Computed values

When monoclinic NiAg2Cu3 in C2/m, monoclinic is calculated with PET-OMat-S (machine-learned potential), the ΔE_f is 0.14 eV atom⁻¹.

When orthorhombic TiW2 in Cmmm, orthorhombic is calculated with DFT-PBE, the ΔE_f is -0.04 eV atom⁻¹.

We ran DFT (r2SCAN) on monoclinic HfZrTiMoSi8 in P2, monoclinic (remark: doubtful: it includes the strain energy of another functional's geometry) and found that its ΔE_f is -0.46 eV atom⁻¹.

When Sb2AsPO8 in Pm is calculated with DFT (r2SCAN) (remark: doubtful: it includes the strain energy of another functional's geometry), the ΔE_f is -1.74 eV atom⁻¹.

We ran DFT-PBEsol on rhombohedral NaTiNBr in R3m, rhombohedral and found that its ΔE_f is -1.11 eV atom⁻¹.

We ran DFT-PBEsol on a sheet of In5GaTe5Se and found that its ΔE_f is -0.29 eV atom⁻¹.

When MgZnSi2N4 in Pc is calculated with DFT-PBE, the ΔE_f is -0.98 eV atom⁻¹.

We ran DFT (LDA) on orthorhombic Hf6ZrSnO16 in Amm2, orthorhombic (remark: doubtful: it includes the strain energy of another functional's geometry) and found that its ΔE_f is -3.67 eV atom⁻¹.

When orthorhombic BaAl2Si2 in Pnma, orthorhombic is calculated with DFT-PBE, the ΔE_f is -0.31 eV atom⁻¹.

When monoclinic CdHgZn2SeS3 in Pm, monoclinic is calculated with DFT (LDA), the ΔE_f is -0.61 eV atom⁻¹.

When epsilon-InSe in P-6m2, hexagonal is calculated with PBE+D3(BJ), the ΔE_f is -0.48 eV atom⁻¹. As measured, InSe (phase not stated) has a formation enthalpy of -118 kJ/mol, or -0.6115 eV/atom (powder, 298.15 K, uncertainty 13 kJ/mol, auxiliary data not documented, oxygen combustion calorimetry).

We ran DFT-PBEsol on baddeleyite-type TaNO (remark: doubtful: it includes the strain energy of another functional's geometry) and found that its ΔE_f is -2.06 eV atom⁻¹.

When cubic Ag2O is calculated with DFT-PBEsol, the ΔE_f is -0.04 eV atom⁻¹. As measured, it has a formation enthalpy of -31.05 kJ/mol (298.15 K).

We ran DFT (r2SCAN) on monoclinic GeSiO4 in P21, monoclinic and found that its ΔE_f is -2.39 eV atom⁻¹.

We ran DFT-PBE on monoclinic Cd3S2Se in Cm, monoclinic and found that its ΔE_f is -0.64 eV atom⁻¹.

When B2 NiAl in Pm-3m, cubic is calculated with DFT-PBE (remark: doubtful: it includes the strain energy of another functional's geometry), the ΔE_f is -0.63 eV atom⁻¹. In the lab, NiAl (Pm-3m) shows a formation enthalpy of -118.4 kJ/mol, or -0.6136 eV/atom.

We ran MACE-MPA-0+D3(BJ) (machine-learned potential) on a sheet of Bi2Sb2Se3Te3 in C2/m (1 layer) and found that its ΔE_f is -0.20 eV atom⁻¹.

When cubic PtSnS in P213, cubic is calculated with DFT-PBE (remark: doubtful: it includes the strain energy of another functional's geometry), the ΔE_f is -0.55 eV atom⁻¹.

When tetragonal GaAlP2 in P-4m2, tetragonal is calculated with PET-OMat-S (machine-learned potential), the ΔE_f is -0.52 eV atom⁻¹.

When monoclinic ScGaY2N4 in Pm, monoclinic is calculated with DFT (r2SCAN), the ΔE_f is -1.41 eV atom⁻¹.

When monoclinic MoWSe4 in C2/m, monoclinic is calculated with MACE-MPA-0+D3(BJ) (machine-learned potential), the ΔE_f is -0.65 eV atom⁻¹.

We ran DFT (r2SCAN) on TiSiC2 in R3m and found that its ΔE_f is -0.23 eV atom⁻¹.

We ran SevenNet-l3i5 (machine-learned potential) on rhombohedral Ge2SiC in R3m, rhombohedral (remark: doubtful: it relaxed to a cell whose proportions differ from the given one's by over 8%) and found that its ΔE_f is 0.47 eV atom⁻¹.

When rhombohedral Mg8As4BrCl3 in R-3m, rhombohedral is calculated with SevenNet-0 (machine-learned potential), the ΔE_f is -0.99 eV atom⁻¹.